Simulation summary

At the r2SCAN-D4//rev-vdW-DF2 level, the sublimation Zr2(C6H18N4Si)2(NMe2)4(s) → Zr2(C6H18N4Si)2(NMe2)4(g) (C6H18N4Si has SMILES CN(C)[Si]([N-2])(N(C)C)N(C)C) (crystalline molecular solid, C2/c symmetry, primitive-cell Z = 2) (remark: the same calculation in rev-vdW-DF2 missed its lab check on differences between like compounds) shows an electronic energy change on sublimation (no vibrational terms) of 153.4 kJ mol⁻¹, an enthalpy of sublimation at 298 K of 151.0 kJ mol⁻¹ and a D4 London dispersion contribution to the sublimation energy (no vibrations) of 109.7 kJ mol⁻¹.